Computed values

r²SCAN gives the (100) surface of Cu₃Pd (I4/mmm) (t_film = 9.2 Å) a γ_surf of 1.72 J/m².

SG4 gives the Ag(Pd) defect in AlInNi₂Pd₂Ti₂ (P-4m2) (1/8 substitution) a DOS near E_F (about ±0.4 eV) of 0.755 states/eV per atom.

HSE12 gives MoNiV₂ (P4/mmm) (remark: doubtful: the cells may be in different spin or electronic states, so their differences needn't come from the stated change) a V/N of 12.9 A^3/atom.

r²SCAN gives INbSe (F-43m) a formation energy from the elements of -0.96 eV per atom.

vdW-DF2 gives Ge2Si7C3 (Cm) a DOS near E_F (about ±0.4 eV) of 0.086 states/eV per atom.

HSE06 gives Fr3FeF6 (Fm-3m) a theoretical max. energy gap near E_F of 5.109 eV, a theoretical energy gap between occupied and unoccupied states of 5.109 eV and a maximum local spin moment of 4.271 Bohr magnetons.

r²SCAN gives the Sb(Se) defect (next to 2 Hg and 2 Zn) in CdHg₂Se₅Zn₂ (F222) (1/15 substitution) a substitutional energy of 1.92 eV.

MACE-MPA-0 (machine-learned potential) gives Al₄CdGa₄Li₃Ti₄ (Fmm2) a VRH shear modulus G of 58.34 GPa, a VRH-averaged elastic modulus E of 143.1 GPa, a highest zone-center phonon frequency of the computed cell of 415.5 cm^-1, an excess enthalpy over a mechanical mixture of Pmm2 CdTiAlGa and Pmm2 LiTiAlGa of 7.947 meV per atom, a Voigt-Reuss-Hill Poisson ratio ν_VRH of 0.227 and a longitudinal wave speed c_L in a polycrystal of 5.916 km s⁻¹.

HSE06 gives the (100) surface of Au₂Mg₃Zn₂ (Cmmm) (t_film = 10.1 Å) a WF of 4.09 eV.

GGA-PBEsol gives Al₂Ni₂Si₂TaTi (Pmm2) a formation energy from the elements of -0.38 eV per atom.

HISS predicts that Ta5TiFe2 (P-4m2) has a DOS near E_F (about ±0.4 eV) of 0.580 states/eV per atom.

GGA-PBEsol predicts that Se₂TeZn₃ (F222) has a V/N of 24.2 A^3/atom.

GGA-PBEsol predicts that the (001) surface of Au₂MnSn₆ (Immm) (t_film = 7.1 Å) has an avg. NN distance r_NN of 2.773 Å, a film thickness measured between the outermost atomic centers of 4.662 Å and a closest atom–atom distance of 2.717 Å.

MACE-MPA-0 (machine-learned potential) predicts that the Au(Pd) defect in Ag₂PdY₃ (P4/mmm) (1/4 substitution) has a substitutional energy of 0.04 eV.

GGA-PBEsol predicts that the (100) surface of Ga₃Y₄Zn (Imm2) (t_film = 9.9 Å) has a DOS near E_F (about ±0.2 eV) of 1.107 states/eV per atom.

PET-OMat-S (machine-learned potential) gives the neutral V(Zr) defect (14-fold site) in AuMn₂Zr₃ (P4/mmm) (vs. pure elements, 24 atoms/cell) a formation energy of 4.05 eV.